{"formula": "ScNbN2", "sg": "P63/mmc, hexagonal", "case": "(11-20) surface, 7.6 Å slab", "xc": "HSE06", "remark": "doubtful: the k-points may have missed a band edge, or a crossing of bands", "calculated smallest direct gap [eV]": 0.235}